{"formula": "gallium telluride", "case": "two-dimensional structure, biaxial in-plane strain ε = +1.5%", "xc": "SevenNet-l3i5+D3(BJ) (machine-learned potential)", "E_strain [meV per atom]": 3.307, "mean normal membrane stress (tension positive) [N/m]": 0.957}
{"formula": "In3GaSe4", "sg": "P3m1, no. 156", "xc": "MACE-MPA-0+D3(BJ) (machine-learned potential)", "compression modulus [GPa]": 31}